DFT results

[r²SCAN+rVV10] pristine Pt(111), reaction RuO4 → RuO3* + O*, in-plane cell area 1.07 nm² (remark: a structure isn't fully relaxed): QTAIM charge of the reacting Pt atom at the transition state = 0.10 e, QTAIM charge of the reacting Ru atom at the transition state = 1.89 e, QTAIM charge of the reacting O atom at the transition state = -0.81 e